Simulation summary

A surface Y atom (bonded to 6 O, and to Cl of the adsorbate; 1.6 Å below the adsorbate-free surface's top heavy atom) beside the adsorbed product of the step O-H* + HfCl4 → O-HfCl3* + HCl on hydroxylated bixbyite Y2O3(111), with 3.1 bridging OH per nm² (coverage 0.52 per nm²) was studied in r2SCAN+rVV10 (remark: the product may have lower forms), where its smallest bonded Y–O distance equals 2.16 angstrom, its length of the longest yttrium–oxygen bond equals 2.54 angstrom and its substrate–adsorbate bond distance d(Y–Cl) equals 2.96 angstrom.